DFT results

Within r2SCAN, AuSbTe (C2/c, monoclinic) (temperature: 600, doping: 19) is found to have a complexity factor with 10¹⁹ electrons per cm³ at 600 K of 6.0, a ratio of the best axis's peak power factor with electrons at 600 K to the worst axis's at that doping of 3.0, a complexity factor with 10¹⁹ holes per cm³ at 600 K of 8.8, a ratio of the best axis's peak power factor with holes at 600 K to the worst axis's at that doping of 3.8 and a two-signed Seebeck coefficient at 600 K of 0.0 μV/K.